When the homogeneous gas reaction in which Pt(CH3)2F4 and Al(CH3)3 swap ligands to yield Pt(CH3)3F3 and Al(CH3)2F is calculated with r2SCAN-D4//ωB97X-D3(BJ) (remark: not checked against measurements), the singlet TS enthalpy relative to isolated reactants (T = 298 K) is 13.0 kJ mol⁻¹.
When the reaction MoHCp(CO)3* → MoCp(CO)3* + H* on Mo(110) precovered with 11.4 O per nm² (1.75 nm² cell) is calculated with harmonic transition-state theory on RPBE//rev-vdW-DF2 (remark: a bond is so stretched that an adsorbate may be little more than its pieces; it may split as it lands; the layer has a lower arrangement that the search missed; may be too fast, as any rise to the separated fragments isn't counted), the log₁₀ of the forward rate constant kf (s⁻¹) at 200 °C is 5.3, the log₁₀ of the forward rate constant kf (s⁻¹) at 300 °C is 6.6 and the log₁₀ of the forward rate constant kf (s⁻¹) at 400 °C is 7.6.
We ran HSE06 on r2SCAN geometries on a Zn atom (bonded to 4 O; 3.66 Å from the defect) at interstitial H (charge -1; as H on metal; nearest metals Zn at 1.6 Å, Zn at 1.7 Å, Zn at 2.8 Å, Zn at 3.1 Å and Zn at 3.2 Å) in amorphous In-Zn oxide (In:Zn = 1:3) (remark: such values missed their lab check; a learned potential made the glass; usually not the lowest form at this charge; includes a lasting rearrangement of the glass) and found that its ⁶⁷Zn quadrupolar coupling constant C_Q is 19.6 MHz.
When the reaction Ti(CH3)Cl3* → TiCl3* + CH3* on Al-terminated γ-TiAl(110) precovered with 6.6 C2H5 per nm² (1.37 nm² cell) is calculated with harmonic transition-state theory on rev-vdW-DF2 (remark: this method missed its lab check on clean surfaces' barriers; the barrier may be far too high, as the path may not begin at the reactant's lowest pose; the surface itself rearranges; the layer rearranges into a higher form than its reference, and a lower one may exist; may include a further rebuilding of the surface; may be too fast, as any rise to the separated fragments isn't counted), the log10 of the reactive sticking coefficient at 300 °C, neglecting site blocking by the layer is -29.6.
We ran DD-RSH-CAM on Ba_{Ta} in Aurivillius-phase SBT (Cmc21, #36) and found that its q_max (stable charge states) is 1 e and its lowest stable charge state is -3 e.
When a free-standing (100) film of 6 cation layers cut from polar orthorhombic (Pca21) ZrO2 (polar axis c, 1×2 cell, bare, doped with 1 Zn for Zr and 1 O vacancy per 51 Å² cell, dopants in the second cation layer) is calculated with LDA on r2SCAN+rVV10 geometries (remark: not checked against measurements), the solution energy for uptake of wurtzite ZnO and release of monoclinic ZrO2 is 0.783 eV per Zn and the vacuum-level offset of the doped film minus that of the undoped film (dopant-side face relative to the opposite face) is 0.17 eV.
We ran r²SCAN on the nearest metal to an H on metal at an O vacancy holding two H (charge 0) in a-In-Ga-O (cation ratio In:Ga = 3:1) (remark: such values missed their lab check, which had only other elements; a learned potential made the glass) and found that its mean absolute ¹¹⁵In NQCC (C_Q) for 7 sites occupied by In is 183 MHz, its ¹¹⁵In nuclear quadrupole coupling constant C_Q (absolute value, minimum over 7 indium sites) is 76 MHz, its largest ¹¹⁵In NMR quadrupolar coupling magnitude C_Q among 7 sites where the atom in question is indium is 241 MHz and its standard deviation (1σ) of the magnitude of the ¹¹⁵In quadrupolar coupling constant C_Q over 7 In sites is 57 MHz.
When a lone P ad-atom directly on RuAl(110), with no layer in between is calculated with r2SCAN+rVV10 (remark: this method missed its lab check on barriers; the program warned about an electronic state; the slab's magnetism may be an artefact), the minimum activation energy for surface diffusion by hopping is 1.269 eV.
When a nearest-neighbor Au_{Si}–Na_{i} pair in Si (elemental silicon) (charge +1, spin 1/2, about Cs symmetry, nucleus: Na with 9 Si at 2.52 to 2.84 Å and 1 Au at 2.68 Å, part of the defect, 4.47 Å from the atom with the most spin) is calculated with r2SCAN on HSE06 geometries (remark: the ground state is unsure), the ²³Na quadrupolar coupling constant CQ is -0.42 MHz and the N↑ − N↓ in the atom's Voronoi cell is 0.006 electrons.
When the complex of SiCl(CH3)3 with atomic oxygen that precedes the gas-phase abstraction yielding SiCl(CH2)(CH3)2 and OH (triplet) is calculated with PW6B95-D3(BJ)//ωB97X-D3(BJ) (remark: not checked against measurements), the relative enthalpy at 298 K (vs. separated reactants) is -8.6 kJ mol⁻¹.
When F on O's site next to a vacancy of O in θ-Al2O3 (C2/m) (charge 0, spin 1/2, on the O site with 3 Al at a mean 1.83 Å and the O site with 3 Al at a mean 1.79 Å, about C1 symmetry) is calculated with PBEsol on HSE06 geometries, the summed spin population Σρ(Al) is 0.67 electrons, the summed spin population Σρ(F) is 0.04 electrons and the summed spin population Σρ(O) is 0.29 electrons.
We ran DD-PBE0 on HSE06 geometries on a nearest-neighbor F_{O}–Hf_{Zr} pair in monoclinic zirconium oxide (P21/c, #14) (charge 0, spin 1/2, on the O site with 3 Zr at a mean 2.09 Å, about C1 symmetry, nucleus: Hf with 6 O at 2.04 to 2.24 Å and 1 F at 2.12 Å, part of the defect, 4.18 Å from the atom with the most spin) (remark: hardly checked against measurements for such a metal; the isotropic part lacks core polarization) and found that its ¹⁷⁷Hf isotropic hyperfine parameter a_iso is -0.57 MHz and its axial part (A∥ − A_iso)/2 of the ¹⁷⁷Hf hyperfine tensor is -0.07 MHz.
We ran r²SCAN on an In atom (bonded to 6 O; 2.85 Å from the defect) at an O vacancy with one H 3.0 Å away (charge +1; as H on metal; the missing O was bonded to 2 In and 2 Ga; the metals nearest to the vacant site are In at 2.2 Å, Ga at 2.4 Å, Ga at 2.4 Å, In at 2.8 Å and Ga at 3.4 Å) in a-In-Ga-O (cation ratio In:Ga = 1:1) (remark: not checked against measurements; a learned potential made the glass; without the cell's charged background, about 0.2 eV higher per unit of positive charge; with the core hole its sign may differ) and found that its initial-state chemical shift of the In 1s binding energy from its mean in the defect-free film is 0.19 eV and its initial-state In 1s core-level binding energy shift relative to the same atom in the defect-free structure is -0.07 eV.
We ran r2SCAN+rVV10 on a free-standing (101) film of 6 cation layers cut from anatase (I41/amd) TiO2 (2×1 cell, bare, doped with 1 La for Ti and 1 interstitial H per 39 Å² cell, dopants in the second cation layer) (remark: not checked against measurements) and found that its average effective coordination number of La is 5.8, its mean La–ligand bond length is 2.339 Å, its average q_Bader(La) is 2.20 e, its closest La···H contact distance is 2.84 Å and its average change in bond vectors far from the dopants is 0.03 Å.
We ran binary-encounter-Bethe (BEB) theory on G0W0 levels//ωB97X-D3(BJ) on gaseous TiCl(OEt) (name: chloro(ethoxo)titanium) (remark: not checked against measurements) and found that its peak total electron-impact ionisation cross-section is 15.3 Å² and its incident electron energy at maximum ionization cross section is 75 eV.
When the aqueous cleavage of the Si-N bond of Si(NH2)3-N(CH3)SiH3 (a cluster model of SiCN) by water (3 further explicit waters, in pure water, associative path) is calculated with r2SCAN-D4/SMD//B3LYP-D4 (remark: this method missed its lab check), the relative Gibbs energy of the pre-reactive complex (25 °C, separated reactants as zero) is 0.6 kJ mol⁻¹, the Gibbs energy ΔG of transition state 2 (transfer of hydrogen) relative to the infinitely separated reactants at 25 °C is 1.7 kJ mol⁻¹, the Gibbs free energy change from the separated reactants to the second intermediate, an adduct, at 25 °C is -13.7 kJ mol⁻¹ and the relative Gibbs energy of the third transition state (Si-O bond formation, 25 °C, separated reactants = 0) is 46.6 kJ mol⁻¹.
When an O atom (bonded to 4 Zn; 3.57 Å from the defect) at an O vacancy (charge 0; the missing O was bonded to 5 Zn; nearest metals Zn at 1.9 Å, Zn at 2.0 Å, Zn at 2.1 Å, Zn at 2.4 Å and Zn at 2.6 Å) in a-Ga-Zn-O (cation ratio Ga:Zn = 1:5) is calculated with HSE06 on r2SCAN geometries (remark: such values missed their lab check; a learned potential made the glass), the ¹⁷O quadrupole coupling constant (C_Q) is 3.08 MHz.
We ran HSE06 + one-dimensional multiphonon theory on N_{O} in C-type yttrium(III) oxide (net spin 1 μB at charge +4 and 2 μB at charge +3, in a metastable form at charge +3) (remark: it has rearranged away from the named sites; one charge is never the lowest (negative U); a lower electronic state was found; from an extrapolated curve; other routes probably dominate; such values missed their lab check badly, and real capture can be far faster) and found that its σn(T = 300 K) for direct multiphonon capture of an electron at a defect of charge +4 is 1.6e-19 cm², its σn(T = 150 K) for direct multiphonon capture of an electron at a defect of charge +4 is 1.2e-20 cm², its σn(T = 450 K) for direct multiphonon capture of an electron at a defect of charge +4 is 2.3e-18 cm², its direct multiphonon electron capture coefficient at 300 K for the defect in charge state +4 is 2.6e-12 cm³/s and its Ea of the electron capture cross section around 300 K, defect initially in charge state +4 is 0.15 eV.
We ran r2SCAN+rVV10 with HSE06 band edges on Ag_{i} in α-molybdenum(IV) telluride (with the pure elements as reservoirs) (remark: a lower state may be missing; not checked against measurements) and found that its defect formation energy E^f for a mid-gap Fermi level is 1.35 eV and its equilibrium charge state for a mid-gap Fermi level is 1 e.
When an O atom (bonded to 1 In and 2 Ga; 2.62 Å from the defect) at an O vacancy (charge 0; the missing O was bonded to 3 Ga; nearest metals Ga at 1.6 Å, Ga at 2.0 Å, Ga at 2.1 Å, In at 3.3 Å and Ga at 3.4 Å) in amorphous In-Ga oxide (In:Ga = 1:2) is calculated with r²SCAN (remark: not checked against measurements; a learned potential made the glass; includes a lasting rearrangement of the glass; with the core hole its sign may differ), the initial-state chemical shift of the O 1s binding energy from its mean in the defect-free film is -0.03 eV and the initial-state O 1s core-level binding energy shift relative to the same atom in the defect-free structure is -0.05 eV.
We ran LAK on r2SCAN geometries on 3C-SiC (space group F-43m) with 1.56% of the Si atoms replaced by Cd (7.6×10²⁰ cm⁻³) (periodic array of neutral dopants, at the undoped r2SCAN lattice, no spin-orbit coupling) (remark: not checked against measurements; the valence band edge is ill-defined) and found that its calculated band center of the lowest spin-minority impurity band in the band gap, measured from the valence band maximum is 0.47 eV, its calculated bottom of the lowest minority-spin impurity band in the gap, above the valence band edge is 0.31 eV, its calculated top of the lowest impurity band in the minority-spin channel in the band gap, measured from the valence band maximum is 0.91 eV, its fractional occupancy of the lowest in-gap impurity band in the minority spin channel is 91 %, its PDOS weight on Cd of the lowest minority-spin in-gap impurity state is 21 % and its contribution of the neighbors of Cd to the lowest minority-spin impurity band in the gap is 43 %.
When an N atom (in NH; bonded to H, and to N of the surface; accepting an H bond from N) of reacted atomic N (turned into NH (with H from the slab, on N)) on β-Si3N4(0001) slab terminated by 6.0 NH2 and 6.0 NH per square nanometer of surface (coverage 0.67 per nm²) is calculated with r2SCAN ΔSCF on r2SCAN+rVV10 geometries (remark: not checked against measurements; other products may be lower; about the mean of a spin-split line), the N 1s XPS shift due to initial-state effects, relative to N with 3 bonded H neighbors in NH3 vapor is 0.09 eV.
We ran r2SCAN-D4/SMD//B3LYP-D4 on the aqueous cleavage of the Si-N bond of Si(OH)3-N(CH3)SiH3 (a cluster model of SiCN) by F⁻ (3 further explicit waters, etchant at 1 mol/L, associative path) (remark: this method missed its lab check; the change with temperature is unreliable; ωB97M-V's Si-N barriers are far below those from measured etch rates) and found that its log₁₀(k_TST/s⁻¹) per bond (80 °C, [etchant] = 1 M) is 3.8.
When an In atom (bonded to 6 O; to 5 O without the defect; 3.38 Å from the defect) at an O vacancy holding two H (charge +2; as one H on metal and a hydroxyl; the missing O was bonded to 1 In and 2 Zn; nearest metals Zn at 1.7 Å, In at 2.1 Å, Zn at 2.5 Å, In at 3.4 Å and In at 3.5 Å) in amorphous In-Zn oxide (In:Zn = 2:1) is calculated with r²SCAN (remark: such values missed their lab check, which had only other elements; a learned potential made the glass), the indium-115 quadrupolar coupling C_Q is -286 MHz and the asymmetry parameter of the nuclear quadrupole interaction is 0.53.
We ran r²SCAN on an interstitial O2 molecule in amorphous Ga-Zn oxide (Ga:Zn = 1:2) (mean over sites beside voids) (remark: a learned potential made the glass; not checked against measurements; it may sooner change its charge at most sites; a lower hop is often missed; one hop doesn't show how mobile it is; the sites that gave a value needn't be typical) and found that its E_mig of the lowest-barrier single jump of O2 at q = 0 is 1.35 eV.
When an O atom (bonded to 1 In, 2 Ga and 1 Zn at 1.86 to 2.50 Å) in amorphous indium gallium zinc oxide with an atomic ratio of In:Ga:Zn = 3:1:1 (defect-free, quenched sample 8) is calculated with r2SCAN with semicore states (remark: such values missed their lab check; a learned potential made the glass), the ¹⁷O quadrupole coupling constant (C_Q) is 2.76 MHz.
When a nearest-neighbor Al_{Hf}–C_{O} pair in HfZrO4 (hafnium zirconate) (Pc, #7) (polar orthorhombic phase, Hf and Zr in alternate (001) planes, charge +3, at a 3-fold site of O, C1 symmetry) is calculated with PBEsol at r2SCAN's lattice, the average C–O bond length over 2 bonds to the defect C is 1.300 Å and the average Al–O bond length over 3 bonds to the defect Al is 1.844 Å.
We ran HISS on P substituting for C close to the interface of SiO2 with the polar 4H-SiC surfaces (3.8 Å into the 4H-SiC from interface 1, the Si face, (0001), of 4H-SiC against SiO2) (remark: one site in one model; the same calculation in HSE06 missed its lab check) and found that its E(+1/0) − EV in terms of the 4H-SiC valence band edge is 3.59 eV.
We ran ωB97M-V//ωB97X-D3(BJ) on gaseous InCl2(hfac) (name: dichloro(hexafluoroacetylacetonato)indium) and found that its C 2p character of the orbital vacated on vertical ionization is 56 %, its O 2p character of the orbital vacated on vertical ionization is 37 % and its √⟨r²⟩ of the orbital emptied upon vertical ionization is 1.8 Å.
When the first transition state in the aqueous cleavage of the Si-Si bond of Si(OH)3-SiH2PH2 (a cluster model of phosphorus-doped silicon) by OH⁻ (3 further explicit waters, etchant at 1 mol/L, associative path; at this point: Si-O forms and H transfer) is calculated with ωB97M-V/SMD//B3LYP-D4, the Si(central)–Si(leaving) Wiberg index is 0.88, the IAO charge on the central Si atom is 1.53 e, the intrinsic atomic orbital (IAO) charge of the departing silicon is 0.29 e and the Wiberg index of the developing Si···O bond is 0.16.
We ran ωB97M-V/SMD//B3LYP-D4 with no outer waters on [Pt(C2H3N3)(OH)4(H2O)] in water (octahedral, singlet, ligand bound by 1 ring N, protonated at ring N; ligand, in any protonation state: 1,2,4-triazole) and found that its orbital energy of the HOMO is -9.593 eV, its E_LUMO (possibly a diffuse state) is 0.461 eV, its solvation free energy (continuum model) is -186.2 kJ mol⁻¹ and its total dipole μ_tot is 14.00 D.
We ran PBEsol on KTaO3 (Pm-3m) (cubic perovskite structure, in tension along [110], other stresses relaxed) (remark: the same calculation in r2SCAN missed its lab check; in r2SCAN an instability sets in before the peak) and found that its ideal tensile strength (ITS, first local maximum in true stress) is 59.0 GPa.